First-principles data

tetragonal bismuth oxytelluride (Bi$_2$O$_2$Te) (I4/mmm) by SCAN+rVV10 → formation energy from the elements -0.87 eV per atom
IrCu3 (C2/m), +1% biaxial strain in the (001) plane by r2SCAN → first-shell Cu bond distance (max.) 2.672 Å, strain component in the direction normal to (001) -1.432 %
trigonal Sn$_2$TiSe$_5$Te (P3m1) by r2SCAN+rVV10 → formation energy from the elements -0.63 eV per atom
hexagonal Sb$_2$Si$_3$S$_9$ (P6$_3$/m), (0001) biaxial strain, ε$_∥$ = +2%, ε$_⊥$ = 0 by HSE06+D3(BJ) → theoretical bandgap 2.87 eV
tetragonal calcium dioxide (CaO$_2$) (I4$_1$/amd) by SCAN (remark: doubtful) → electronic density of states near the Fermi level (within about 0.2 eV) 0.051 states/eV per atom
tetragonal NiSiP$_2$ (P$\bar{4}$m2) by PBEsol → electronic density of states near the Fermi level (within about 0.2 eV) 0.393 states/eV per atom, mean Fermi speed 5.186 10⁵ m/s, Voigt–Reuss–Hill shear modulus 43.58 GPa, Young's modulus (Voigt–Reuss–Hill average) 116.4 GPa, elastic constant C$_{11}$ 172.2 GPa, elastic constant C$_{12}$ 60.25 GPa
cubic Ir-Rh-Zn-Ga compound IrRhZnGa (F$\bar{4}$3m) by PBEsol → atomic volume 13.4 Å³ per atom
tetragonal Ru-Pt compound RuPt$_3$ (P4/nmm) by PBEsol → electronic density of states near the Fermi level (within about 0.2 eV) 1.285 states/eV per atom